## K2TeF6 in P-3
r²SCAN results
formation energy per atom: -2.60 eV/atom

## LiGe2As3 in Cmc2_1, No. 36
r²SCAN+rVV10 results
formation energy per atom: -0.19 eV/atom

## LiMgTl2 in Fm-3m, No. 225
PBEsol results
formation energy per atom: -0.18 eV/atom

## NaBi(CO3)2 in C2/c, No. 15
HSE06 results
formation energy per atom: -1.50 eV/atom

## Cs2Se3S2 in Cmc2_1, No. 36
r²SCAN results
formation energy per atom: -0.71 eV/atom

## Rh3Pt7H2 in R-3m, No. 166
r²SCAN results
formation energy per atom: 0.02 eV/atom

## Li3WO3N in I-43m
r²SCAN results
formation energy per atom: -1.97 eV/atom

## Heusler MgPd2In
PBEsol results
formation energy per atom: -0.68 eV/atom

## Ti4AlSiC2 in P-6m2, No. 187
r²SCAN results
formation energy per atom: -0.83 eV/atom

## TlPb2Te2Br in I4/mmm
r²SCAN results
formation energy per atom: -0.64 eV/atom

## iron tetraphosphide (FeP4) in P2_1/c, No. 14
r²SCAN results
formation energy per atom: -0.29 eV/atom

## Ca2ZrTiO6 in R3, No. 146
r²SCAN results
formation energy per atom: -3.48 eV/atom

## In3AlSe4 in R3m
r²SCAN+rVV10 results
formation energy per atom: -0.69 eV/atom

## MgZrGa2 in P4/mmm, No. 123
r²SCAN results
formation energy per atom: -0.46 eV/atom

## Sr2Lu3As3 in I4/mmm
r²SCAN+rVV10 results
formation energy per atom: -1.22 eV/atom

## CsTaI6 in R-3, No. 148
r²SCAN results
formation energy per atom: -0.88 eV/atom